We ran DFT-PBEsol on TaHf7N4 (P3m1) (-0.8% biaxial strain in the (0001) plane) and found that its DOS near EF (about ±0.4 eV) is 0.593 states/eV per atom, its strain energy per atom is 2.509 meV per atom and its mean biaxial stress (tension positive) is -3.380 GPa.
We ran DFT (r2SCAN) on Ir2MnLa2 (C2/m) and found that its DOS near EF (about ±0.4 eV) is 0.669 states/eV per atom and its maximum atom-resolved spin moment is 3.643 μ_B.
When Rh2MnTeO8 (P2/m) is calculated with DFT-PBEsol, the DOS near EF (about ±0.4 eV) is 0.417 states/eV per atom, the spin polarisation of the electronic states near the Fermi level is 9.46 % and the maximum atom-resolved spin moment is 2.241 μ_B.
When SnNbHf2S8 (P2/m) (under uniaxial strain of +1% in the [001] direction) is calculated with rVV10, the DOS near EF (about ±0.4 eV) is 0.275 states/eV per atom, the strain energy per atom is 0.651 meV per atom and the uniaxial stress (+ tensile, − compressive) is 1.009 GPa.
When γ-Ti3O5 (C2/c) is calculated with AM05, the DOS near EF (about ±0.4 eV) is 0.717 states/eV per atom.
We ran DFT (r2SCAN) on Li2MnZrSe4 (P2/m) (spins ferromagnetic) and found that its DOS near EF (about ±0.4 eV) is 0.101 states/eV per atom, its spin polarisation of the electronic states near the Fermi level is 56.01 % and its maximum atom-resolved spin moment is 4.409 μ_B.
We ran DFT (r2SCAN) on VTa7C4 (Pm) and found that its DOS near EF (about ±0.4 eV) is 0.273 states/eV per atom.
When Sn2Mn3Se2 (R-3m) (without spin polarization) is calculated with DFT (r2SCAN), the DOS near EF (about ±0.4 eV) is 1.341 states/eV per atom.
We ran PBEsol+SOC on Fe2BaN4O14 (C2/c) and found that its DOS near EF (about ±0.4 eV) is 0.351 states/eV per atom, its maximum atom-resolved spin moment is 3.602 μ_B and its maximum magnitude of the site-projected orbital moment is 0.119 μ_B.
We ran DFT-PBEsol on LiRuO3 (R3c) and found that its DOS near EF (about ±0.4 eV) is 0.607 states/eV per atom.
When Ta7PbO9 (P4/mmm) is calculated with hybrid DFT (HSE06), the DOS near EF (about ±0.4 eV) is 0.146 states/eV per atom, the GH is 131.8 GPa, the Young's modulus E in the Hill approximation is 334.1 GPa, the c11 is 550.4 GPa, the c12 is 115.7 GPa and the c13 is 116.2 GPa.
We ran DFT (r2SCAN) on ScTiCu4In2 (P4/mmm) (P4/mmm order with 67% unlike pairs) and found that its DOS near EF (about ±0.4 eV) is 0.712 states/eV per atom and its energy difference ΔE with respect to the P4/mmm arrangement having 100% dissimilar-atom pairs is 170.1 meV per atom.